Simulation summary

## cubic MgO2, Ag_Mg defect, 1 out of 16
PBEsol+SOC results
total magnetization of the cell: 0.996 μ_B
max. atomic spin moment ms: 0.365 μ_B
largest absolute orbital contribution to an atom's magnetic moment: 0.094 μ_B

## NaAlSe2(110) surface (space group No. 122), 7.0 Å thick
rev-vdW-DF2 results
ionization energy: 5.52 eV

## GeO2 (space group No. 46), neutral Cu_i defect, 36-atom supercell, Ge-rich conditions
HSE06 results
remark: doubtful: it includes the strain energy of another functional's geometry
energy of formation: 2.68 eV

## Ba3MgLa3Se8 (space group No. 166), neutral V_Se defect (6-fold site), pure-element reservoirs, 30-atom supercell
HSE06 results
remark: doubtful: it includes the strain energy of another functional's geometry
energy of formation: 5.05 eV